InVTe4 (P21/m, #11), ferromagnetically ordered
functional: LAK
DOS near EF (about ±0.4 eV): 0.480 states/eV per atom
spin polarisation of the electronic states near the Fermi level: 23.23 %
maximum local spin moment: 1.753 μ_B

Mo6NiS8 (R-3, #148), external pressure of 4 GPa
functional: PBEsol
DOS near EF (about ±0.4 eV): 0.630 states/eV per atom
spin polarisation of the electronic states near the Fermi level: -5.77 %
maximum local spin moment: 0.141 μ_B

HfZr2NbO8 (P-4m2, #115)
functional: LAK
remark: doubtful
DOS near EF (about ±0.4 eV): 0.253 states/eV per atom

Cd8S3Se3Te2 (P4mm, #99)
functional: rev-vdW-DF2
DOS near EF (about ±0.4 eV): 0.182 states/eV per atom

Ag3Cu9Sn4 (Pm, #6), uniaxial strain ∥ [001]: +3%
functional: PBE
remark: doubtful
DOS near EF (about ±0.4 eV): 0.270 states/eV per atom
strain energy per atom: 2.659 meV per atom

Cd5HgSe6 (P-3m1, #164), in the unit cell of Cd5HgS6
functional: PBEsol
remark: doubtful
DOS near EF (about ±0.4 eV): 0.218 states/eV per atom

WMoN2 (P3m1, #156), +2% (0001) biaxial strain
functional: r2SCAN
DOS near EF (about ±0.4 eV): 0.368 states/eV per atom

W3ReS8 (Pmm2, #25), uniaxial strain ∥ [001]: -2.4%
functional: LDA
DOS near EF (about ±0.4 eV): 0.233 states/eV per atom